Calculated properties

crystal, space group, system, method, remark, electron band mass [m0]
ordered SiS1.5Se0.5, "P-1, No. 2", "P-1 ordering, 50% unlike pairs", r²SCAN+D3(BJ), -, 0.88
C17H22B10, "P-1, No. 2", at a pressure of 1 GPa, PBEsol+D3(BJ), -, 4.17
Ca3Ga3Si2SbO14, "P321, No. 150", -, mBJ, -, 0.66
C6H16Al2Cl4N2, "P-1, No. 2", -, rVV10, -, 1.23
C4H6O2, Fdd2, -, r²SCAN, -, 1.59
silver bifluoride, "P6_3/mmc, No. 194", "+2.4% biaxial strain parallel to (0001), zero out-of-plane strain", MS1, -, 0.59
LaH2Br, R-3m, +0.75% shear strain between [11-20] and [0001], rev-vdW-DF2, -, 2.87
WSSe, "Pm, No. 6", -, r²SCAN+D3(BJ), -, 0.49
C8H6N2O2Se4, P-1, +1.6% biaxial strain in the (100) plane, HSE06+D3(BJ), doubtful, 0.87
C7H8S, P21, -, rVV10, -, 1.39
K2Na2PoSe, "P4/nmm, No. 129", -, HSE, -, 0.21
BeZnSn2As4, "I-42m, No. 121", -, SCAN, -, 0.12
In4Al3PAs6, R3m, -, LDA, -, 0.04
BaCaMnO4, "I4mm, No. 107", uniaxial strain ε = +1.5% along [001], HSE, doubtful, 0.44
Y2MnS4, Fd-3m, -, GGA-PBEsol, -, 0.23
CaAg2C2O6, P-3, -, LDA, -, 0.69
NaNbSe2, "P-6m2, No. 187", -, LAK, -, 0.60
Li3AcAs2, "P-3m1, No. 164", -, WC, -, 0.25
silver thiophosphate, "Pmn2_1, No. 31", uniaxial strain ε = -2.4% along [010], PBEsol+D3, -, 0.22
C10H8N2S, "P-1, No. 2", -, HSE06+D3(BJ), -, 2.56
monoclinic hafnia, -, -, GGA-PBEsol, -, 1.26
ZnAc2O4, "I4/mmm, No. 139", -, r²SCAN, -, 0.49
dolomite CaMgC2O6, -, -, r²SCAN+D3(BJ), -, 1.71
β-acetonitrile (C2H3N), Cmc21, -, TASK, -, 1.41
SrCaHf2O6, "P4/mmm, No. 123", lattice parameters set to SrPbHf2O6 values, GGA-PBEsol, -, 0.49
Cu2Sb2O2SSe, "P4mm, No. 99", -, r²SCAN+D4, -, 0.24
ordered Si0.5Ge0.5, "I-4, No. 82", -, LMBJ, doubtful, 0.28
NaCaLuH6, P-6, -, r²SCAN+rVV10, -, 1.05
Cs2HI, "P4/mbm, No. 127", "+1% biaxial strain parallel to (001), zero out-of-plane strain", r²SCAN, -, 0.67
MgHg2Zn3Te6, "Pmm2, No. 25", at a pressure of 1 GPa, PBEsol+D3, -, 0.07
Na2AgTlF6, "R3, No. 146", -, SG4, -, 0.59
germanium carbide, "P3m1, No. 156", at a pressure of 6 GPa, GFN1-xTB (tight binding), -, 0.39